Computed values

Within r²SCAN+rVV10, a single Zn adatom on Al(100) is found to have a shortest interatomic distance to Al at the top of the lowest hopping barrier of 2.50 Å, an adatom height at the transition state of the easiest hop, relative to the clean surface's outermost atom of 1.85 Å and an adatom spin moment magnitude (Hirshfeld) at the lowest-barrier hopping saddle point of 0.00 Bohr magnetons.
a single interstitial Ni atom in a-Ta2O5 (charge state q = +1, electron chemical potential at midgap, average over the cells' most stable sites) was studied in DD-PBE0 on r²SCAN geometries (remark: not checked against measurements; a learned potential made the glass), where its solution energy relative to an isolated Ni atom equals -3.89 eV.
Within rev-vdW-DF2, solid Pt(C9H12F6NO2)2 (C9H12F6NO2 has SMILES COCCN=C(C)CC([O-])(C(F)(F)F)C(F)(F)F) (1-formula-unit primitive cell of a hypothetical P-1 molecular crystal, packed as in the analogous Pd compound) is found to have a mass density of 2.141 g/cc and a Γ-point frequency of the lowest optical branch of 25 cm^-1.
Within PBEsol on rescaled r²SCAN geometries, the V_Ta–P complex in hexagonal tantalum disilicide in P6222 (phosphorus with 7 Si and 2 Ta in its coordination shell) (remark: not checked against measurements) is found to have an interstitial P–vacancy binding energy without zero-point correction (positive = attractive) of 3.19 eV and a P–vacancy binding energy (relative to interstitial P, positive for attraction, with r2SCAN ZPE correction) of 3.22 eV.
KTaO3 with the perovskite structure ((111) film at +2% biaxial strain, monoclinic Cm, pseudocubic axes named in order a ≤ b ≤ c) was studied in r²SCAN+rVV10 (remark: not checked against measurements; functionals disagree on how polar it is; the cell is polar, so this may be a frozen ferroelectric's response; the soft mode is very sensitive to the pseudopotentials), where its formal-charge ionic polarization equals 10.9 μC/cm2.
A pair made of a Sc-on-Si substitution and the F interstitial in 4H-silicon carbide (4H polytype, charge +1, Cs symmetry, atom: the defect's F, with 1 C and 1 Sc as neighbours) was studied in r2SCAN meta-GGA, where its single-atom spring constant k_max along the stiffest direction with all other atoms clamped equals 42.3 eV/Å², its second-largest eigenvalue of the single-atom Hessian (all other atoms frozen) equals 4.25 eV/Å² and its lowest eigenvalue of the single-atom Hessian (all other atoms frozen) equals 1.82 eV/Å².
Within DD-r²SCAN, a Pd-on-Sn substitution in cassiterite (tin dioxide) (net spin moment: 0 μB for charge 0, 1 μB for charge -1) (remark: such values missed their lab check) is found to have a Franck–Condon relaxation energy in charge state 0 after a vertical transition from charge state -1 of 1.12 eV, an electron–phonon coupling strength (Huang–Rhys factor) in charge state 0, from the geometry of charge state -1 of 19, an effective vibrational quantum ħΩ at charge 0 along the generalized coordinate Q between charge states 0 and -1 of 55 meV, a Franck–Condon relaxation energy in charge state -1 after a vertical transition from charge state 0 of 1.15 eV, an electron–phonon coupling strength (Huang–Rhys factor) in charge state -1, from the geometry of charge state 0 of 21 and an effective vibrational quantum ħΩ at charge -1 along the generalized coordinate Q between charge states 0 and -1 of 49 meV.
An H atom (neighbours Ga at 1.59 Å (which has 3 O), Zn at 1.81 Å (2 O); nearest O at 2.75 and 2.79 Å) at an O vacancy with one H 2.5 Å away (charge -1; as H on metal; the missing O was bonded to 1 In and 2 Zn; the metals nearest to the vacant site are Zn at 1.2 Å, In at 1.9 Å, Zn at 2.8 Å, Ga at 3.1 Å and Ga at 3.4 Å) in reduced-density amorphous InGaZnO4 (ρ = 5.24 g cm⁻³) was studied in r2SCAN meta-GGA (remark: such values missed their lab check, which had only other elements; a learned potential made the glass; metals trap two of the electrons, and in HSE06 such forms are almost never as stable as charge +1), where its quadrupolar coupling C_Q(²H) equals 0.066 MHz and its asymmetry η_Q of the quadrupole coupling tensor equals 0.44.
A pair made of an Al-on-Ga substitution and a Li-on-Ga substitution in hexagonal gallium nitride (charge 0, spin 1, about C1 symmetry, nucleus: Ga with 4 N at 1.93 to 1.95 Å, 1.95 Å from the atom with the most spin, the lower in isotropic coupling's size of 2 such) was studied in DD-PBE0 on HSE06 geometries, where its C_Q(⁶⁹Ga) equals 12.6 MHz and its atomic spin population (Voronoi partitioning) equals -0.004 electrons.
Within DFT (PBEsol), a pair made of a N-on-S substitution and an O-on-S substitution in molybdenite (molybdenum disulfide) in P63/mmc (2H structure, cell fixed at measured values, net charge -1, local symmetry C_3v) is found to have an average distance between the defect N atom and 3 neighboring Mo atoms of 2.015 Å and an average distance between the defect O atom and 3 neighboring Mo atoms of 2.076 Å.
Within r²SCAN+rVV10 on r²SCAN geometries, cleavage through a sheet of Fe on Ti sites in the (100) plane of TiN in Fm-3m (2.79 Fe per nm² or 1 per 4 primitive cells of the plane, neutral cell, cut between atomic planes 2.12 Å apart, with Ti and N outermost on both sides) (remark: not checked against measurements) is found to have a change in unrelaxed cleavage energy per Fe atom with respect to the pristine crystal of -0.23 eV, an ideal cleavage strength (rigid separation, estimated at the opening where the r2SCAN stress peaks) of 32.8 GPa and a relative change in peak traction compared with the pure crystal, estimated at the r2SCAN peak opening of -3.4 %.
An O atom (neighbours In at 2.12 Å (which has 6 O), In at 2.14 Å (3 O), In at 2.15 Å (6 O); 2.67 Å from the defect) at an O vacancy holding two H (charge 0; as two H on metals; the missing O was bonded to 3 In; nearest metals In at 2.2 Å, In at 2.3 Å, In at 2.4 Å, In at 3.2 Å and In at 3.2 Å) in non-crystalline In2O3 was studied in r2SCAN meta-GGA (remark: not checked against measurements; a learned potential made the glass; with the core hole its sign may differ), where its initial-state oxygen 1s core-electron binding energy minus its mean value in the film without defects equals -0.16 eV and its defect-induced initial-state shift in the O 1s binding energy of the same atom equals -0.53 eV.
Within r2SCAN meta-GGA, an O atom (bonded to 3 Ga at 1.83 to 1.88 Å) in amorphous oxide of Ga and Zn in the atomic ratio 5:1 (undefected host, quenched structure no. 4) (remark: such values missed their lab check; a learned potential made the glass) is found to have a ¹⁷O quadrupole coupling constant (C_Q) of 5.41 MHz and an asymmetry η_Q of the quadrupole coupling tensor of 0.55.
the gas-phase protolysis Ru(CH2CHCH2)2(cod) + HCOOH → Ru(CH2CHCH2)(HCOO)(cod) + CH3CHCH2 (cod: 1,5-cyclooctadiene) was studied in PBE0-D3(BJ)//ωB97X-D3(BJ) (remark: the same calculation in ωB97M-V missed its lab check on activation energies; part of the path wasn't followed, so the barrier may be higher; a far lower saddle may exist), where its singlet TS enthalpy relative to isolated reactants (T = 298 K) equals 38.8 kJ mol⁻¹.
Within rev-vdW-DF2, the band of the symmetric C-H stretch of CH3 bonded to Mg and Si (one mode per cell) at the reacting site after the step SiMe3(NMe2) → SiMe3* + NMe2* on uncovered MgO(100) (1.4 nm² per periodic cell) (remark: such values missed their lab check in r2SCAN+rVV10; the product may have lower forms) is found to have a harm. freq. of 2914 cm^-1.
Within r²SCAN on HSE06 geometries, a pair made of an Al-on-Ti substitution and the H interstitial in tetragonal strontium titanate (charge +1, spin 1/2, about C1 symmetry, nucleus: O with 1 H at 1.82 Å, 1 Al at 1.89 Å, 1 Ti at 2.22 Å and 3 Sr at 2.71 to 2.86 Å, 2.37 Å from the atom with the most spin) (remark: some of the distortion may be the host's own) is found to have a ¹⁷O quadrupole coupling constant of -5.87 MHz and an atomic spin population (Voronoi partitioning) of 0.390 electrons.